| Formula | Symmetry | System | Functional | Remark | Formation energy [eV] |
|---|---|---|---|---|---|
| tetragonal ZrPd5As | #123 | neutral V_As center, 28-atom cell, chemical potentials of the pure elements | PBEsol | - | 1.44 |
| tetragonal Mo5Pt4 | #139 | neutral V_Pt center, 27-site supercell, μ_Mo at the Mo-rich limit | PBEsol | - | 2.88 |
| trigonal HfZrTi4N6 | #156 | neutral V_N center (site 2 of 6), 48-atom cell, chemical potentials of the pure elements | MACE-MPA-0 (machine-learned potential) | - | 3.02 |
| rhombohedral Ba2Sr2Ca3 | #166 | neutral Ca_Ba center, 28-atom cell, chemical potentials of the pure elements | r²SCAN | - | 0.08 |
| monoclinic Mg3Zn4O7 | #5 | neutral V_O center (site 2 of 4), 28-atom cell, chemical potentials of the pure elements | r²SCAN | - | 4.63 |
| rhombohedral KTlCl2 | #166 | neutral V_Tl center, 28-atom cell, chemical potentials of the pure elements | r²SCAN | - | 2.88 |
| orthorhombic ordered Ge0.25Si0.75 | #59 | neutral V_Si center (next to 1 Ge and 3 Si), 32-site supercell, μ_Si at the Si-rich limit | r2SCAN+rVV10 | - | 3.94 |
| tetragonal Sr2Rh4AgSn3 | #115 | neutral Sn_Rh center (site 1 of 3), 30-atom cell, chemical potentials of the pure elements | PBEsol | - | 1.40 |
| hexagonal V4AuSiC2 | #187 | neutral C_Si center, 32-atom cell, chemical potentials of the pure elements | rMS-RPBEl | doubtful: it includes the strain energy of another functional's geometry | 2.68 |
| filled skutterudite ThFe4P12 | - | neutral Th_Fe center, 34-atom cell, chemical potentials of the pure elements | HSE06 | doubtful: it includes the strain energy of another functional's geometry | 6.54 |
| AlB4N5 | I-4 | neutral Al-on-B antisite, 30-atom cell, from the pure elements | HSE06 | - | 1.35 |
| cubic Cu7P | #225 | neutral P_Cu center (next to 10 Cu and 2 P), 32-site supercell, μ_Cu at the Cu-rich limit | PBEsol | - | 0.51 |